{"compound": "CaMgO₂", "system": "film with its surfaces parallel to the (010) planes, approximately 9 Å thick, with Cu on the outermost Mg sites", "method": "GGA-PBEsol", "electron affinity [eV]": 3.8}
{"compound": "tetragonal CaCo₄In₆", "space_group": "No. 121", "method": "PBEsol+DMFT", "largest lasting moment of a d shell in the paramagnet [μB]": 0.601, "largest instantaneous moment of a d shell [μB]": 1.506, "mass enhancement of the quasiparticles": 1.857}
{"compound": "hexagonal LaPtPdIn", "space_group": "No. 187", "system": "(112̄0) face, slab thickness = 9.2 Å", "method": "r²SCAN", "work function [eV]": 3.6}
{"compound": "SrCa7N4H4", "space_group": "R3m", "method": "PET-OMAD-S (machine-learned potential)", "formation energy [eV/atom]": -0.9}
{"compound": "monoclinic Rh₃PtGa₂", "space_group": "No. 10", "system": "neutral missing platinum atom (v_Pt), pure-element reservoirs, 24-atom supercell", "method": "HSE", "remark": "doubtful: it includes the strain energy of another functional's geometry", "formation energy [eV]": 1.9}
{"compound": "Nb5W3", "space_group": "P4/mmm", "system": "neutral W vacancy (site 1 of 2), 32-atom cell", "method": "GGA-PBEsol", "density of states within about 0.4 eV of the Fermi level [states/eV per atom]": 0.878}
{"compound": "monoclinic Na₂MgZrSe₄", "space_group": "No. 10", "method": "HSE", "calculated widest gap near the Fermi level [eV]": 1.508, "calculated gap between filled and empty levels [eV]": 1.508}
{"compound": "tetragonal IrAl₂O₆", "space_group": "No. 136", "method": "r²SCAN", "lattice constant a [Å]": 4.399, "lattice constant c [Å]": 8.800}